Simulation summary

[LAK ΔSCF on r2SCAN geometries] amorphous InGaZnO4 (cooled at 3 K/ps), In atom (with a share of the trapped electrons; neighbours O at 2.22, 2.28, 2.29 and 2.44 Å; nearest metal Zn at 2.57 Å; 2.66 Å from the defect) at interstitial H (charge -1; as a hydroxyl; nearest metals Ga at 2.4 Å, In at 2.4 Å, Zn at 2.4 Å, In at 2.7 Å and Ga at 3.4 Å) (remark: not checked against measurements; a learned potential made the glass; metals trap two of the electrons, and in HSE06 such forms are almost never as stable as charge +1; includes a lasting rearrangement of the glass; without the cell's charged background, about 0.2 eV higher per unit of positive charge): EB(In 3d) − ⟨EB(In 3d, defect-free film)⟩ = -0.14 eV
[ωB97X-D3(BJ)] gaseous MoCl2(OEt), name: dichloro(ethoxo)molybdenum: ZPE = 1.992 eV
[DFT-PBEsol] antipolar o-HfO2 (Pbca), polar-phase (011) in-plane lattice, ε∥ = 0%, this phase in its lowest-energy epitaxial orientation (remark: not checked against measurements): ΔE relative to the polar Pca2_1 film = -16.3 meV per formula unit
[r2SCAN+rVV10] a-SiBCN (8 at.% H, Si28B24N54C8H10 supercell), one CH4 molecule, at the saddle point, passing through a ring of 8 Si, 3 B and 11 N at one cell's bottleneck, centered 1.61 Å from the nearest atom of the glass before gas insertion, closest approach H to H 1.89 Å (remark: the glass is a bond-switching model; for the intact gas, which may also react with the glass): total Bader charge of the molecule = -0.02 e, longest molecular bond length = 1.091 Å, maximum host-atom displacement = 0.79 Å, strain energy E_strain of the host glass = 0.69 eV
[rev-vdW-DF2] reaction Ti(N(CH3)2)2(Cp)* → Ti(N(CH3)2)(Cp)* + N(CH3)2* on Si-terminated C49-TiSi2(021) (axes a < c < b) (remark: the saddle has no imaginary mode on a rigid slab): stretched Ti-N bond length in the TS geometry (bond breaking) = 2.63 Å, Q_ads^TS (Bader, net) = -0.46 e, E_ZPE(TS) − E_ZPE(IS) = -0.02 eV
[rev-vdW-DF2//r2SCAN+rVV10] clean tungsten (110) surface, reaction SiH2(NEt2)2 → SiH(NEt2)2* + H* (SiH2(NEt2)2 = bis(diethylamino)silane) at a full inhibitor layer of butanethiol (bound by BuSH → C4H9* + S* + ½ H2; 2.7 per nm²), less one molecule per cell,, 1.48 nm² of surface per supercell (remark: not checked against measurements): ΔE_rxn (separated reactants → adsorbed products) = -2.81 eV
[HSE06-D3(BJ)//r2SCAN+rVV10] Si(100)-(2×1):H with one H on each dimer atom, etch step (*O)2(*SiH)SiH + H(g) → (*O)2SiH2 + *SiH• (H• breaking the Si-Si dimer bond; O inserted in two of its back bonds), periodic surface cell, 1.18 nm² in area (remark: not checked against measurements): energy of the product relative to the separated reactants = -1.41 eV
[B2GP-PLYP-D3(BJ)//ωB97X-D3(BJ)] the gas-phase dissociative electron attachment e⁻ + Mo(CF3)Cl5 → MoCl5⁻ + CF3 (remark: not checked against measurements): thermodynamic threshold (T = 0 K) = -3.38 eV